{"compound": "Co1 Ru3 (0001)", "space_group": "P63/mmc", "system": "6.2 Å thick film", "method": "DFT-PBEsol", "density of states within about 0.2 eV of the Fermi energy [states/eV per atom]": 1.208}